Calculations on CuMg₂V₂O₈ (P1̄) with r2SCAN+U yield a G-modulus of 37.4 GPa and an E of 96.5 GPa.
Calculations on sulvanite-type Cu₃TaTe₄ with DFT (r2SCAN) yield a ρ of 6.91 g/cm³, a decomposition energy (negative if stable) of -92 meV/atom and an energy of cohesion of 3.91 eV per atom.
Calculations on AgZn₂AlO₄ (I4̄2m) (temperature: 300) with hybrid DFT (HSE06) yield a lattice thermal conductivity along the most conductive direction at 300 K from the Boltzmann transport equation with HSE06 of 6.17 W m⁻¹ K⁻¹, an isotropic average of κl at 300 K in the absence of isotopic disorder (HSE06 Boltzmann transport calculation) of 5.95 W m⁻¹ K⁻¹, a four-phonon scattering fraction for heat-carrying phonons at 300 K (BTE, HSE06) of 20.4 %, a mean free path above which phonons carry half of the heat at 300 K (Boltzmann transport, HSE06) of 38.9 nm, a phonon thermal conductivity along a at 300 K from the BTE with HSE06 force constants of 6.17 W m⁻¹ K⁻¹ and a κL along b at 300 K (BTE, HSE06) of 6.17 W m⁻¹ K⁻¹.
With DFT (r2SCAN), we obtain for Y₃AlO (Pm3̄m) a signed spin polarisation of the current (majority +, minority −) of 0.00 %, an ωp,min over all directions of 3.97 eV, an intraband plasma frequency maximised over crystal directions of 3.97 eV, a ρλ of 14.8 10⁻¹⁶ Ω m², a ρ × λ (best axis) of 14.8 10⁻¹⁶ Ω m² and a ρ × λ (worst-case axis) of 14.8 10⁻¹⁶ Ω m².
With HSE06+D3, we obtain for Sr3Sc2O5Br2 (I4/mmm) a formation energy per atom of -3.2 eV per atom.
Calculations on the (110) surface of TbDy2Pd (Pnma) with DFT (r2SCAN) yield a work function Φ of 3.4 eV.
With DFT (r2SCAN), we obtain for BaNi5Ge3 (Cmcm) a net magnetization of 0.0 μB per atom.
With DFT (r2SCAN), we obtain for EuBr₂ (Fm3̄m) an atomic volume of 33 Å^3/atom.
With DFT (r2SCAN), we obtain for Ti₅CuSb₃ (P6₃/mcm) an atomic volume of 17 Å^3/atom.
Calculations on Zr₄NbN₄ (I4/m) with DFT (r2SCAN) yield an atomic volume of 13 Å^3/atom.
With DFT (r2SCAN), we obtain for ScIn3S6 (I41/amd) (temperature: 300) a largest eigenvalue of κ_lat (r2SCAN, phonon BTE, T = 300 K) of 2.27 W m⁻¹ K⁻¹, a four-phonon scattering rate of heat-carrying phonons normalized to their total rate at 300 K (Boltzmann equation, r2SCAN functional) of 7.8 %, a phonon MFP at 50% of cumulative κL at 300 K from the Boltzmann transport equation with r2SCAN of 71.4 nm, a r2SCAN phonon thermal conductivity in the a direction at 300 K from Boltzmann transport theory of 2.23 W m⁻¹ K⁻¹, a component of the lattice thermal conductivity tensor along b at 300 K (DFT-r2SCAN, BTE) of 2.23 W m⁻¹ K⁻¹ and a κph ∥ c (300 K, BTE, r2SCAN) of 2.27 W m⁻¹ K⁻¹.
With DFT (r2SCAN), we obtain for PrInO₃ perovskite an atomic volume of 14 Å^3/atom.
With HSE06+D3, we obtain for InSiTe₃ (R3̄) an atomic volume of 29 Å^3/atom.
Calculations on ordered YSe₀.₂S₀.₈ (I4/m) with isotropic Eliashberg theory in r2SCAN yield a superconducting transition temperature from isotropic Eliashberg theory of 4.3 K.
With a photodiode's simulation (drift-diffusion, with HSE06's gap and AMSET on r2SCAN's bands), we obtain for ordered Mg₀.₇₅Zn₀.₂₅S (Pmn2₁) (wavelength: 355, thickness: 2000, diameter: 50, bias: 3, gap: HSE06, bands: semilocal) a quantum efficiency under 355 nm illumination of 0.00 % and a bandwidth-efficiency product (BEP) of 0.00 GHz.
With r2SCAN+rVV10, we obtain for Nb₃Te₂ (I4/mmm) a ρ of 7.86 g/cm³, a decomposition energy (negative if stable) of 0 meV/atom, an energy of cohesion of 5.48 eV per atom and a N(EF) of 0.51 per eV per atom.